With hybrid DFT (HSE06), we obtain for a Hf3NbC2Si2(11-20) slab (P3m1, No. 156) (d_slab = 8.0 Å) a calculated band-gap energy of 0.00 eV.
Calculations on MgLaCuAs2 (P3m1) with vdW-DF2 yield a calculated band-gap energy of 0.63 eV.
With HISS, we obtain for HfTiZr8In2 (C2/m, No. 12) a calculated band-gap energy of 0.00 eV.
With PBEsol+DMFT, we obtain for a D03 Fe3Ge(110) slab (d_slab = 8.0 Å) a calculated band-gap energy of 0.00 eV.